Calculated properties

[RPBE//rev-vdW-DF2] HCOO adsorbed on Ru(10-15) precovered with 2.4 Me-amd per nm², 1.69 nm² cell, Me-amd: N,N'-dimethylacetamidinate (remark: the same calculation in rev-vdW-DF2 missed its lab check on clean surfaces; the clean surface's cell may differ in width): change in adsorption energy from the clean surface (positive if weaker) = 0.88 eV